Calculated properties

Li18Cd11Sn9AsHS39 (space group P1), neutral Cd vacancy (V_{Cd}), Cd-rich regime
functional: DFT (r2SCAN)
formation energy E_f: 0.53 eV

BaIrSn2Ge (space group I4mm), neutral Ba vacancy, Ba-rich
functional: DFT (r2SCAN)
formation energy E_f: 3.99 eV

Nb3AlC2 (space group P63/mmc), neutral C vacancy (V_{C}), C-rich regime
functional: DFT (r2SCAN)
formation energy E_f: 1.47 eV

Co2NiGa3 (space group P-3m1), neutral Ni vacancy (V_{Ni}), Ni-rich regime
functional: DFT (r2SCAN)
formation energy E_f: 0.85 eV

silver aluminum oxide (AgAlO2) (space group P63/mmc), neutral O vacancy (V_{O}), O-rich regime
functional: DFT (PBEsol)
formation energy E_f: 4.71 eV

ZnSc2Se4 (space group P63mc), neutral Se vacancy, Se-rich
functional: DFT (r2SCAN)
formation energy E_f: 3.25 eV

Cs8PdI6 (space group I4/mmm), neutral I vacancy (V_{I}), I-rich regime
functional: r2SCAN+rVV10
formation energy E_f: 3.74 eV

cubic zinc(II) sulfide, neutral Zn vacancy (V_{Zn}), Zn-rich regime
functional: DFT (r2SCAN)
formation energy E_f: 4.65 eV

Hf13Ta2WC9N7 (space group P4/mmm), neutral N vacancy, N-rich
functional: DFT (r2SCAN)
formation energy E_f: 0.95 eV

Cs5As3O10 (space group P41212), neutral O vacancy, O-rich
functional: DFT (r2SCAN)
formation energy E_f: 1.99 eV

Ti20Mo4N23 (space group P4/mmm), neutral N vacancy (V_{N}), N-rich regime
functional: DFT (r2SCAN)
formation energy E_f: 1.23 eV

BeCN2 (space group Cmc21), neutral Be vacancy (V_{Be}), Be-rich regime
functional: DFT (r2SCAN)
formation energy E_f: 6.48 eV

CaPtSiO5 (space group P-1), neutral O vacancy (V_{O}), O-rich regime
functional: DFT (r2SCAN)
formation energy E_f: 2.38 eV

NiHf(BO3)2 (space group R-3), neutral O vacancy (V_{O}), O-rich regime
functional: r2SCAN+U
formation energy E_f: 6.87 eV

Na3Mg2NbO6 (space group Fddd), neutral Nb vacancy, Nb-rich
functional: DFT (r2SCAN)
formation energy E_f: 16.89 eV

Ag5Ga6O12 (space group P21/m), neutral O vacancy, O-rich
functional: DFT (r2SCAN)
formation energy E_f: 0.28 eV